{"formula": "Au2ZnGeTe4", "sg": "I-4", "case": "on the lattice of Ag2ZnGeTe4", "xc": "HSE", "remark": "doubtful: the k-points may have missed a band edge, or a crossing of bands", "computed band gap [eV]": 0.2}
{"formula": "Cs2SeI4", "sg": "No. 139", "case": "+3% biaxial strain parallel to (001)", "xc": "DD-RSH-CAM", "computed band gap [eV]": 3.7}
{"formula": "Cs2MgI2Cl2", "sg": "No. 139", "xc": "GGA-PBEsol", "computed band gap [eV]": 3.4}
{"formula": "Sc2Si4O11", "sg": "No. 2", "xc": "r2SCAN+rVV10", "computed band gap [eV]": 4.8}